Simulation summary

α-cristobalite SiO2(101) with 4.9 Cl per nm², etch step (*O)3SiCl + HF(g) → (*O)2SiClF + *OH (HF breaking the Si-O back bond), 1.63 nm² cell by r²SCAN+rVV10 (remark: charges from the smooth valence density) -> total Bader charge of the gas-derived atoms at the transition state -0.10 e, Σq_Bader (gas-derived atoms, products adsorbed) -0.15 e
bare MgO(100) slab, etch step SF4(g) → F (on 1 Mg) + SF3 (on 2 Mg and 1 O), with the surface's Mg-O parted (SF4 breaking its S-F bond), simulation box with 1.41 nm² in-plane area by r²SCAN+rVV10 (remark: the saddle covers only a later part of the step; charges from the smooth valence density) -> total Bader charge of the gas-derived atoms at the transition state -0.46 e
β-Si3N4(0001) with a mixed termination of 6.0 NH2 nm⁻² and 6.0 NH nm⁻², etch step (*N)2(*NH)HfF + HCl(g) → (*N)2HfClF···*NH2 (HCl adding across the Hf-N back bond (to *NH); Hf in place of the reacting Si atom; the site also has a dative bond to *NH), simulation box with 1.50 nm² in-plane area by r²SCAN+rVV10 (remark: charges from the smooth valence density) -> total Bader charge of the atoms that came from the gas (after the step, with any gaseous product gone) -0.24 e
(2×1)-reconstructed diamond(100) surface, each dimer carbon bonded to a single F, etch step (*C)2(*CF)CF + HF(g) → (*C)2CF2 + *CHF (HF breaking the C-C dimer bond), simulation box with 1.01 nm² in-plane area by r²SCAN+rVV10 (remark: charges from the smooth valence density) -> total Bader charge of the gas-derived atoms at the transition state -0.41 e, Σq_Bader (gas-derived atoms, products adsorbed) -0.58 e
bare GaSb(110), etch step NF3(g) → F (on 1 Ga) + NF2 (on 1 Sb) (NF3 breaking its N-F bond), 1.58 nm² cell by r²SCAN+rVV10 (remark: charges from the smooth valence density) -> total Bader charge of the gas-derived atoms at the transition state -0.15 e, Σq_Bader (gas-derived atoms, products adsorbed) -1.26 e
bare (0001) surface of hexagonal La2O3, etch step COF2(g) → COF (on 1 La and 1 O) + F (on 3 La), with the surface's La-O formed (COF2 breaking its C-F bond), simulation box with 1.20 nm² in-plane area by r²SCAN+rVV10 (remark: charges from the smooth valence density) -> Σq_Bader (gas-derived atoms, products adsorbed) -0.32 e